Simulation summary

Q: What does r²SCAN+rVV10 give for K2CaThSe4 (space group P2/m)?
A: The hole mass (along b) is 1.1 m_e, the hole mass (at 16° from the normal to the bc plane) is 1.2 m_e and the hole mass (at 16° from c) is 4.4 m_e.